Pt4 cluster adsorbed on clean AlN(10-10), without surface reaction by rev-vdW-DF2 (remark: the same calculation in r2SCAN+rVV10 missed its lab check; a larger cell may hold a lower, longer shape) -> energy of the heaped or upright form less the flat-lying form 0.43 eV